Computed values

* cubic hafnium carbide [Fm-3m], tensile loading in the [100] direction, uniaxial stress state: DFT (PBEsol) (remark: past the first instability in r2SCAN) true tensile stress (at 10% tensile strain) 30.2 GPa, true tensile stress (at 12.5% tensile strain) 33.2 GPa, true tensile stress (at 15% tensile strain) 35.0 GPa, true tensile stress (at 17.5% tensile strain) 35.9 GPa, true tensile stress (at 20% tensile strain) 36.1 GPa, true tensile stress (at 22.5% tensile strain) 35.9 GPa
* α-cristobalite SiO2(101) with OSiMe3 and OH coverages of 2.4 and 2.4 nm⁻², O atom (in O2S; bonded to S) of reacted SO2 (turned into CH3O2S (with CH3 from the slab, on Si)), 0.61 nm⁻² coverage: r2SCAN+rVV10 (remark: one of several forms of this termination; other products may be lower) bond length O-S 1.47 Å, height above the adsorbate-free surface's top heavy atom 1.0 Å
* GaN/Si3N4 heterostructure formed on the polar surfaces of GaN, Si atom (bonded to 3 N at 1.76 to 1.81 Å; 0.0 Å from the defect's centre; 1.0 Å into the amorphous Si3N4 from the interface at the N face (000-1) of GaN) at a Si dangling bond (backed by three N) (charge 0; spin moment 1 μB; 1.0 Å into the amorphous Si3N4 from the interface at the N face (000-1) of GaN) in a stack: HSE06 hybrid DFT (remark: one small model of the interface) intrinsic-atomic-orbital (IAO) charge of Si (ground state) 1.09 e
* Pt on Ta's site in amorphous Ta40W35Si25, mean over sites: r2SCAN meta-GGA (remark: not checked against measurements; a learned potential made the glass; only 2 sites gave a value) substitution energy (against bulk Pt and bulk Ta) -0.11 eV
* cubic gallium antimonide [F-43m], substitutional Zn on the Ga site at the Ga-core 90° Shockley partial, Burgers vector 1/6⟨112⟩, line along ⟨110⟩, glide plane (111), core structure: glide set, with the double-period reconstruction, one defect per 17.3 Å of line: r2SCAN meta-GGA (remark: not checked against measurements; includes the potential of a charged line, which depends on the cell) transition level above the bulk valence band (+1/-1, at the core) 0.12 eV
* unmodified titanium (0001), ordered monolayer of the amine C12H27N (R-NH2 → RNH2*, R = dodecyl), 2-molecule cell, 3.85 molecules/nm²: BEEF-vdW on rev-vdW-DF2 geometries (remark: not checked against measurements; r2SCAN+rVV10's magnetism here may be an artefact; without spin, though the layer may be magnetic) reaction energy per molecule (from the uncoated surface and the gas, negative if favourable) -1.62 eV
* Se-doped AlAs (F-43m, 6.8×10²⁰ cm⁻³, 3.12% of As sites substituted), without spin-orbit coupling, periodic arrangement of neutral dopant atoms, undoped bulk r2SCAN cell dimensions: TASK on r2SCAN geometries (remark: the same calculation in HSE06 missed its lab check) optical effective mass (undoped host with as many electrons in rigid bands) 0.388 m_e, unscreened plasma energy (undoped host with as many electrons in rigid bands) 1.56 eV
* amorphous In-Ga-Zn-O (In:Ga:Zn = 2:1:1), Ga atom (neighbours O at 1.81, 1.85, 1.87 and 1.91 Å; nearest metal In at 3.02 Å), undefected host, quenched structure no. 8: HSE06 ΔSCF on r2SCAN geometries (remark: not checked against measurements; a learned potential made the glass) core-level Ga 2p binding-energy shift (relative to its element's mean in the defect-free film) 0.11 eV
* indium zinc oxide (amorphous, 2 In per 1 Zn), Zn atom (bonded to 5 O at 1.99 to 2.24 Å), undefected host, quenched structure no. 7: LAK on r2SCAN geometries (remark: such values missed their lab check; a learned potential made the glass) quadrupole coupling C_Q of ⁶⁷Zn 11.7 MHz
* hexagonal lanthana [P-3m1], N-Ge pair (NO–GeLa), charge +1, spin 1/2, on the O site with 4 La at a mean 2.39 Å, about C1 symmetry, nucleus: La with 6 O at 2.35 to 2.75 Å and 1 N at 2.61 Å, 2.61 Å from the atom with the most spin: PBEsol on HSE06 geometries (remark: this charge is never the stable one) net spin on the atom (in its Voronoi cell) 0.003 electrons
* pre-reaction complex of the gas-phase ligand exchange ReCl5 + SiH(CH3)3 → ReHCl4 + SiCl(CH3)3, multiplicity = 3: PW6B95-D3(BJ)//ωB97X-D3(BJ) (ωB97X-V for some structures) (remark: not checked against measurements; strong spin-orbit coupling is left out) enthalpy at 298 K relative to the separated reactants -45.3 kJ/mol
* perovskite SrZrO3 with 2 Ta substituting for Zr and 1 Sr vacancy per 8 formula units, lowest-energy config. found, stress = 0, SG P1, pseudocubic a ≤ b ≤ c: PBEsol on r2SCAN+rVV10 geometries (remark: this method missed its lab check) optical permittivity along a 4.72, optical permittivity along b 4.70, optical permittivity along c 4.78
* β-Si3N4(0001) (NH2: 6.0 nm⁻², NH: 6.0 nm⁻²), band of the rock of CH3 bonded to N (mixed with the antisymmetric N-C stretch of CH3 bonded to N; the 4th highest in wavenumber of 4 such; one mode per cell) at the reacting site after the step N-H* + SiMe2(NMe2)2 → N-SiMe2(NMe2)* + HNMe2, in-plane cell area of 1.5 nm²: r2SCAN+rVV10 (remark: the product may have lower forms) share of the named motion in the band 78 %
* interstitial Mg in amorphous La2Si2O7, charge +2, Fermi level at the gap centre, ⟨lowest-energy site⟩ averaged over the simulation cells: HSE06 on r2SCAN geometries (remark: not checked against measurements; a learned potential made the glass; the glass settled further in some cells) solution energy (against a free Mg atom) -5.21 eV
* zinc blende indium phosphide [F-43m], H-H pair (H_i–H_i), charge 0, D2d symmetry, local vibrational mode: the highest of 3, mainly a stretch of H-H: HSE06 at r2SCAN's lattice harmonic wavenumber (64-site cell, one k-point) 4167 cm-1
* a bilayer of WSSe (S-W-Se from the bottom) on WSSe (Se-W-S from the bottom) in AbA AbA stacking, at -4% biaxial strain, sites lettered from the bottom, anions in capitals: r2SCAN+rVV10 (remark: not checked against measurements) energy relative to AbA BcB stacking 62.66 meV per unit cell, interlayer spacing between the facing atomic planes 3.706 Å
* layer of adsorbed cyclopentadienyl (Cp) on the Si-terminated (110) surface of Mo5Si3, in-plane cell area 1.68 nm²: rev-vdW-DF2 (remark: not checked against measurements) mean formation energy per adsorbate (4.2 per nm², against CH4(g) and H2(g)) 5.48 eV, mean formation energy per adsorbate (4.8 per nm², against CH4(g) and H2(g)) 5.73 eV, mean formation energy per adsorbate (6.0 per nm², against CH4(g) and H2(g)) 6.11 eV
* SiO2 on a 4H-SiC(11-20) substrate, C atom (bonded to 1 O at 1.34 Å and 2 C at 1.48 to 1.50 Å; 0.5 Å from the defect's centre; 0.8 Å into the 4H-SiC from the interface) at a Si vacancy (charge +2; 0.7 Å into the 4H-SiC from the interface) in a stack: HSE06 hybrid DFT (remark: one small model of the interface; includes a wider rearrangement of the stack; atoms move off their sites) intrinsic-atomic-orbital (IAO) charge of C (ground state) 0.42 e
* half-monolayer (2×1) phase of O in triply coordinated sites on W(110), surface O atom (bonded to 3 W, and to Ti of the adsorbate; 0.3 Å above the adsorbate-free surface's top heavy atom; one of 2 alike) beside the adsorbed product of the step TiCl4 → TiCl3* + Cl*, 0.88 nm⁻² coverage: r2SCAN+rVV10 (remark: the product may have lower forms) shortest bond length O-W 2.04 Å, longest bond length O-W 2.54 Å, bond length O-Ti (to the adsorbate) 1.87 Å
* diamond-cubic germanium, O-N pair (O_i–N_Ge), at the measured lattice, charge 0, C1 symmetry, local vibrational mode: the 3rd highest of 4: HSE06 hybrid DFT (remark: the cell may be too small) harmonic wavenumber (64-site cell, one k-point) 559 cm-1
* LaSi2 [I41/amd], interstitial N next to a vacancy of La: RPBE + defect scattering theory (remark: not checked against measurements) residual resistivity in the dilute limit (averaged over directions) 29.1 μΩ cm per at.%
* hexagonal indium nitride [P6_3mc], B4 structure, tensile axis ∥ [0001], uniaxial stress state: r2SCAN meta-GGA (remark: on a k-mesh that may miss the band edges) calculated band gap (at 12.5% tensile strain) 0.00 eV, calculated band gap (at 15% tensile strain) 0.00 eV, calculated band gap (at 16.3% tensile strain) 0.00 eV, calculated band gap (at 16.9% tensile strain) 0.00 eV, calculated band gap (at 17.5% tensile strain) 0.00 eV, calculated band gap (at 18.1% tensile strain) 0.00 eV
* gas-phase ion-pair formation e⁻ + SiCl2(NMe2)2 → SiCl2(NMe2)⁻ + NMe2⁺ (rearranged) + e⁻: B2GP-PLYP-D3(BJ)//ωB97X-D3(BJ) (remark: not checked against measurements) thermochemical threshold energy at 0 K 7.70 eV
* Al2O3 film on the Al0.25Ga0.75N(0001) substrate, N atom (bonded to 2 Al at 1.87 to 1.89 Å and 2 Ga at 1.95 to 1.99 Å; 3.3 Å from the defect's centre; 4.1 Å into the Al0.25Ga0.75N from the interface at the Ga face (0001) of Al0.25Ga0.75N) at an N vacancy (charge -1; 4.0 Å into the Al0.25Ga0.75N from the interface at the Ga face (0001) of Al0.25Ga0.75N) in a stack: PBEsol ΔSCF on HSE06 geometries (remark: atoms' shifts narrowly missed their lab check; one small model of the interface; the glass has partly ordered) core-level N 1s binding-energy shift (relative to the mean line inside the Al0.25Ga0.75N without the defect) -0.82 eV, initial-state part of the N 1s shift (relative to the mean line inside the Al0.25Ga0.75N without the defect) -0.78 eV, final-state (screening) part of the N 1s shift (relative to the mean line inside the Al0.25Ga0.75N without the defect) -0.04 eV